Computed values

A P_i center in NbAl3 [#139] (preferred site, P with 5 Al and 3 Nb as neighbors, host Al displaced from regular lattice positions, PH3 as P source and H2 as by-product) was studied in r²SCAN+rVV10 on rescaled r²SCAN geometries (remark: not checked against measurements), where its solution energy without ZPE correction equals 4.00 eV and its ZPE-corrected solution energy (ZPE from r2SCAN) equals 3.83 eV.